DFT results

- initially clean Si(100)-p(2×2) buckled-dimer surface with F at a coverage of 13.5 × 10¹⁴ cm⁻², one impact of a neutral 15 eV Ar atom, incident along the normal, on a line that passes 0.72 Å from F 1.0 Å above the top and 1.81 Å from Si 0.2 Å below the top, slab at 0 K: RPBE molecular dynamics (remark: not checked against measurements; one trajectory, not a mean) N_broken, slab bonds still broken between remaining atoms after relaxing 3, newly formed bond count in the slab among the atoms that remain, after relaxation 2